DFT results

formula, case, theory, remark, free-surface segregation energy from a substitutional site in bulk TiSi2 (negative if bound) (solute on the Ta fracture surface) [eV]
B replacing Si at the bcc Ta(110)/C54 TiSi2(001) coincidence interface, "interfacial solute concentration 1 atom per 1.18 nm², surface meshes matched 6:15, azimuthal rotation 10.7°, epitaxial strains in Ta of 1.6% and 0.2%, Miller indices for a < b < c", r2SCAN, "not checked against measurements; an idealized interface, with no sites tried inside the Ta; may depend strongly on the coverage; the conductor would break within itself first", -1.56